{"compound": "polar orthorhombic (Pca21) ZrO₂ with Ba on 6.25% of the cation sites and W on 6.25% of the cation sites", "system": "stress-free cell, one SQS of composition Zr₂₈Ba₂W₂O₆₄, uniform +P to -P reversal, polar ↔ spacer layers", "method": "r2SCAN+rVV10", "volume per cation site (at the transition state) [Å³]": 35.16, "calculated band gap (at the transition state) [eV]": 3.00}
{"compound": "AlN", "system": "Ge–vacancy complex (Ge(Al)–V(N)), total magnetization (μB): 0 for q = -2, 1 for q = -3", "method": "HISS", "remark": "such barriers missed their lab check, and real ones can be far lower", "classical capture barrier from the configuration-coordinate curves (electron capture at charge -2) [eV]": 0.01, "Marcus capture barrier (electron capture at charge -2) [eV]": 0.04}
{"compound": "interstitial O near the interface of Al2O3 on GaN(0001)", "system": "2.2 Å into the GaN from interface 1, the Ga face, (0001), of GaN against Al2O3, bonded to 4 Ga at charge +2, bonded to 3 Ga at charge -2", "method": "DFT-r2SCAN", "remark": "one site in one model; not converged with the cell's size; the same calculation in HSE06 missed its lab check", "transition level above valence band of GaN (0/-2) [eV]": 1.99}
{"compound": "amorphous indium gallium oxide with an atomic In:Ga ratio of 1:5", "system": "O atom (bonded to 3 Ga; 2.94 Å from the defect) at an O vacancy (charge 0; the missing O was bonded to 3 Ga; nearest metals Ga at 1.4 Å, Ga at 1.6 Å, Ga at 2.8 Å, Ga at 3.2 Å and Ga at 3.4 Å)", "method": "LAK on r2SCAN geometries", "remark": "such values missed their lab check; a learned potential made the glass", "quadrupole coupling C_Q of ¹⁷O [MHz]": 5.60}
{"compound": "Ni interstitial in a-Nb₂O₅", "system": "energetically preferred site of each cell, arithmetic mean over cells", "method": "HSE06 on r2SCAN geometries", "remark": "not checked against measurements; a learned potential made the glass", "transition level above valence band (+3/+2) [eV]": 1.28}
{"compound": "clean nickel (111) surface", "system": "ordered monolayer of the amine C8H19N (R-NH2 → RNH2*, R = octyl), 4.81 × 10¹⁴ molecules/cm², 1 per cell", "method": "rev-vdW-DF2", "remark": "this kind of calculation missed its lab check; such changes were mostly too negative", "change in work function on coating [eV]": -3.14}
{"compound": "Ge", "system": "B interstitial defect, q = -1, n_def = 1 × 10²⁰ cm⁻³, no scattering by free carriers", "method": "PBEsol (partly with r2SCAN force constants) + T-matrix and Boltzmann transport", "remark": "the same calculation in r2SCAN missed its lab check on dopants that give free carriers; rough, as its electronic state depends on the k-points; the host's gap nearly or wholly closes in this functional; sensitive to a small gap between the defect's levels", "lattice thermal conductivity at 300 K (free paths limited by boundaries to 20 nm) [W/(m K)]": 5.13, "lattice thermal conductivity at 300 K (free paths limited by boundaries to 100 nm) [W/(m K)]": 8.64, "lattice thermal conductivity at 300 K (free paths limited by boundaries to 1000 nm) [W/(m K)]": 13.5}
{"compound": "Si(100)-(2×1), with one Br on each dimer atom", "system": "etch step (*Si)2(*SiBr)SiBr + MeOH(g) → (*Si)2(*SiBr)Si(OCH3) + HBr(g) (MeOH replacing Br), 1.18 nm² cell", "method": "HSE06-D3(BJ)//r2SCAN+rVV10 with a ωB97M-V cluster correction", "remark": "r2SCAN+rVV10 missed its lab check on barriers", "activation barrier (from the adsorbed state) [eV]": 0.91, "transition-state energy (relative to the separated reactants) [eV]": 0.70, "reverse barrier (from the adsorbed products) [eV]": 0.78, "overall barrier (largest rise from any state to a later one, desorption included) [eV]": 0.91}
{"compound": "P at the coherent interface of Ir(111) with Ru(0001)", "system": "one solute atom per 0.77 nm², matched at 1:1 surface cells, rotated by 0°, Ru strained by 0.5% and 0.5%", "method": "RPBE", "remark": "not checked against measurements; an idealized interface, with no sites tried inside the Ru", "segregation energy from a substitutional site in bulk Ir (negative if bound) (most stable site) [eV]": -0.05}
{"compound": "hydroxylated MgO(111), with 13.1 bridging OH per nm², after adsorbing 1.1 HCl per nm²", "system": "0.92 nm² cell", "method": "HSE06//r2SCAN+rVV10", "shift of the vacuum level from the unmodified surface (against the potential deep in the slab) [eV]": 2.41}
{"compound": "ZrO₂ (Pca2₁) doped with Sn at 6.25% of the cation sublattice", "system": "(001)-oriented film at 0% biaxial strain, single Zr₃₀Sn₂O₆₄ special quasirandom structure", "method": "HSE06 on r2SCAN+rVV10 geometries", "remark": "not checked against measurements", "calculated band gap (counting any defect levels) [eV]": 5.30}
{"compound": "substrate-free 1L 2H-WS₂ with one Ga adatom", "method": "rev-vdW-DF2", "remark": "depends on the cell's size; not checked against measurements", "formation energy when neutral (from solid Ga) [eV]": 1.58}
{"compound": "bare, unpassivated (001) surface of the C54 polymorph of TiSi₂", "system": "C atom (bonded to 2 C and 2 Co) of intact adsorbed dicobalt hexacarbonyl tert-butylacetylene, coverage 0.64 × 10¹⁴ cm⁻²", "method": "r2SCAN on r2SCAN+rVV10 geometries", "remark": "the thin slab distorts; the surface is metastable, as it has a lower form; partly dissociated, with a bond stretched by over 18%", "Bader charge of C (ground state) [e]": -0.15, "Bader charge of C (with the core hole, counting its charge) [e]": -1.19, "adsorbate's gain of Bader electrons with the core hole (which overstates the charge transfer)": 0.92}
{"compound": "gaseous ZrF4(C2H4)", "system": "name: (ethylene)tetrafluorozirconium", "method": "binary-encounter-Bethe (BEB) theory on G0W0 levels//ωB97X-D3(BJ)", "remark": "not checked against measurements", "total electron-impact ionization cross section at 100 eV [Å²]": 13.4, "total electron-impact ionization cross section at 200 eV [Å²]": 11.8, "total electron-impact ionization cross section at 500 eV [Å²]": 7.55, "total electron-impact ionization cross section at 1000 eV [Å²]": 4.74}
{"compound": "aqueous-phase [GeCl(OH)(H₂O)₂]", "system": "disphenoidal, singlet", "method": "ωB97M-V/SMD//B3LYP-D4 with no outer waters", "intrinsic atomic orbital charge on Ge [e]": 0.76, "intrinsic atomic orbital charge on the Cl ligand [e]": -0.49, "intrinsic atomic orbital charge on the hydroxide ligand [e]": -0.51, "mean intrinsic atomic orbital charge per water ligand [e]": 0.12, "intrinsic atomic orbital charge on the most positive H [e]": 0.423}
{"compound": "polar orthorhombic HfO₂ (space group 29) with cation-site Y at 6.25% and compensating O vacancies on 1.56% of the O sublattice", "system": "-2% biaxial strain relative to the polar phase's (111) plane, lowest-energy orientation for this phase, one Hf₃₀Y₂O₆₃ SQS cell", "method": "DFT-PBEsol", "remark": "not checked against measurements", "shortest edge of the pseudocubic cell [Å]": 5.009, "middle edge of the pseudocubic cell [Å]": 5.041, "longest edge of the pseudocubic cell [Å]": 5.192}